Simulation summary

With LDA, we obtain for MnCo<sub>2</sub>Ge (Fm-3m, No. 225) a N(E) within ~0.2 eV of E<sub>F</sub> of 0.395 states/eV per atom, a Fermi velocity averaged over the Fermi surface of 4.227 10⁵ m/s, a spin polarization near E<sub>F</sub> of 54.99 %, a polycrystalline shear modulus in the Voigt-Reuss-Hill approximation of 104.6 GPa, a polycrystalline Young's modulus (Hill) of 274.9 GPa and a second-order elastic constant C<sub>11</sub> of 330.7 GPa.